crystal; symmetry; case; method; density of states within about 0.4 eV of the Fermi energy [states/eV per atom]
IrBi3O7; Cmcm; N substituting for O (site 2 of 4), 1 in 28; PBEsol; 0.303